First-principles data

According to PBEsol ΔSCF on r²SCAN+rVV10 geometries, a surface Y atom (bonded to 5 O, and to S of the adsorbate; 1.4 Å below the adsorbate-free surface's top heavy atom; one of 3 alike) beside reacted EtSH (split into C2H5S (on Y) and H (on O)) on bixbyite Y$_2$O$_3$(111) fluorinated to 3.1 bridge-bonded F atoms nm⁻² (adsorption density 0.52 nm⁻²) (remark: its lab check passed, but had no case like this; its calibration, in a metal, may not carry over; other products may be lower; less sure for a transition metal in a compound) has an Y 3d5/2 core ionization energy (relative to the vacuum level of the surface with no adsorbate, calibrated using one experimental peak) of 161.16 eV.